orthorhombic Ti3Ni4Ge2SnSi (Imm2, orthorhombic)
functional: SevenNet-l3i5 (machine-learned potential)
shear modulus (Hill average): 30.59 GPa
Young's modulus (Hill average): 86.18 GPa
highest zone-centre vibration of the computed cell: 372.6 cm⁻¹
Poisson's ratio (Hill average): 0.409
longitudinal speed of sound in a polycrystal: 5.332 km/s
transverse speed of sound in a polycrystal: 2.095 km/s

LaRh6In5 (Cmmm)
functional: HISS
density of states within about 0.4 eV of the Fermi level: 0.260 states/eV per atom

wurtzite gallium arsenide, substitutional Ni impurity at the Ga site, substitution level 1/18
functional: DFT (LDA)
remark: doubtful: the moment doesn't fit the electron count, so bands are partly filled on this k-mesh
net spin moment of the cell: 0.871 μB
largest spin moment on one atom: 0.379 μB

orthorhombic Pt2Mg5Ba (Immm, orthorhombic), (100) slab, 10.8 Å thick film
functional: PET-OMat-S (machine-learned potential)
surface energy: 0.7 J/m2

Sc2Ga3AlN6 (C2/m), (100) surface, 9.1 Å film
functional: HISS+SOC
computed band gap: 2.8 eV

hexagonal ZnCsAs (P-6m2, hexagonal)
functional: DFT-PBEsol
elastic constant C13: 8.43 GPa
elastic constant C33: 52.70 GPa
elastic constant C44: 13.64 GPa
Poisson's ratio (Hill average): 0.232
longitudinal speed of sound in a polycrystal: 3.493 km/s
transverse speed of sound in a polycrystal: 2.062 km/s

hexagonal BiSn2Cu3 (P63/mmc, hexagonal), substitutional Ge impurity at the Sn site, substitution level 1/12
functional: DFT-PBEsol
density of states within about 0.4 eV of the Fermi level: 0.393 states/eV per atom

orthorhombic SnVS4 (Imma, orthorhombic)
functional: HSEsol
magnetic moment: 0.2 μB/atom

orthorhombic ZnHgMgS3 (Imm2, orthorhombic), (010) slab, 4.0 Å thick film
functional: DFT-r2SCAN
ionization potential: 6.1 eV

tetragonal CrGeO4 (I41md, tetragonal), (110) slab, 8.8 Å thick film
functional: BEEF-vdW
density of states within about 0.2 eV of the Fermi level: 0.317 states/eV per atom
spin polarisation near the Fermi level: 100 %
largest spin moment on one atom: 2.330 μB

tetragonal Ag2Pd5La (I4/mmm, tetragonal), (100) slab, 4.2 Å thick film
functional: DFT-PBEsol
surface energy: 1.4 J/m2

monoclinic HgK2Te2 (C2/m, monoclinic), (010) slab, 14.1 Å thick film
functional: DFT-HSE06
computed band gap: 2.5 eV

scheelite-type BaWO4 (I41/a), Ir substituting for W, 1 in 4
functional: DD-RSH-CAM
remark: doubtful
computed widest gap near the Fermi level: 3.675 eV

tetragonal SnBa4P (P4/mmm, tetragonal), neutral P-on-Sn antisite, 24 atoms/cell
functional: DFT-PBEsol
density of states within about 0.4 eV of the Fermi level: 0.649 states/eV per atom

rhombohedral ZrLaN2 (R-3m, rhombohedral)
functional: AM05
density of states within about 0.4 eV of the Fermi level: 0.277 states/eV per atom

Ni7Zn (Fm-3m), Pt substituting for Ni (next to 12 Ni), 1 in 28
functional: DFT-PBEsol
density of states within about 0.4 eV of the Fermi level: 1.268 states/eV per atom
spin polarisation near the Fermi level: -45.04 %
largest spin moment on one atom: 0.548 μB

triclinic Al4GaInP6 (P1, triclinic)
functional: PET-OMAD-S (machine-learned potential)
longitudinal speed of sound in a polycrystal: 6.484 km/s
transverse speed of sound in a polycrystal: 3.550 km/s
elastic Debye temperature: 426.1 K

tetragonal Al4NiSc2Ge2 (I4/mmm, tetragonal)
functional: PET-OMat-S (machine-learned potential)
remark: without LO-TO splitting
highest zone-center phonon: 359 cm-1

TlK, thin (11-20)-oriented layer, ~11 Å thick
functional: DFT-HSE06
work function: 2.5 eV

tetragonal ordered Hg0.5Zn0.5Te (I-42d, tetragonal), (110) slab, 8.9 Å thick film
functional: DFT (LDA)
electron affinity: 4.0 eV

orthorhombic PtMo (Pmma, orthorhombic)
functional: BLYP
density of states within about 0.4 eV of the Fermi level: 0.701 states/eV per atom

tetragonal Ir2LaGeP (P4/nmm, tetragonal)
functional: optPBE-vdW
density of states within about 0.4 eV of the Fermi level: 0.561 states/eV per atom

rhombohedral TiCr2NiO6 (R3, rhombohedral), substitutional Nb impurity at the Ti site, substitution level 1/4
functional: DFT-r2SCAN
remark: doubtful
substitution energy: 2.4 eV

hexagonal Al3PdZr2 (P63/mmc, hexagonal), (10-10) slab, 9.2 Å thick film
functional: DFT-PBEsol
surface energy: 1.8 J/m2

cubic MoNb2Ti (Fm-3m, cubic), (110) slab, 11.3 Å thick film
functional: optB88-vdW
remark: doubtful: it includes the strain energy of another functional's geometry
surface energy: 2.3 J/m2

tetragonal AlAu2Pd2 (I4/mmm, tetragonal), (101) slab, 8.6 Å thick film
functional: DFT-PBEsol
surface energy: 1.7 J/m2

Pb3TeO4I2 (Amm2), (010) surface, 5.7 Å film
functional: DFT-HSE06
surface energy: 0.3 J/m2

orthorhombic K2RbI3 (Immm, orthorhombic), (010) slab, 10.7 Å thick film
functional: DFT (LDA)
electron affinity: 2.2 eV

tetragonal RuTi2B2 (P4/mbm, tetragonal), (100) slab, 5.8 Å thick film
functional: DFT-HSE06
remark: doubtful
work function: 3.8 eV

rhombohedral Mn4V3Si (R-3m, rhombohedral), substitutional W impurity at the vanadium site (8-fold site), substitution level 1/12
functional: DFT-PBEsol
lattice constant a: 3.992 Å
lattice constant c: 19.68 Å
mean distance from the doped site to its 8 nearest neighbours: 2.466 Å
change in volume per atom: 0.918 %

trigonal In4NP3 (P3m1, trigonal), (11-20) slab, 10.0 Å thick film
functional: PET-OMat-S+D3(BJ) (machine-learned potential)
surface energy: 0.6 J/m2

hexagonal Au3Pd (P63/mmc, hexagonal)
functional: DFT-r2SCAN
lattice constant a: 5.728 Å
lattice constant c: 4.746 Å
density: 17.18 g/cm³
mean distance to the nearest neighbour: 2.847 Å
shortest distance between two atoms: 2.841 Å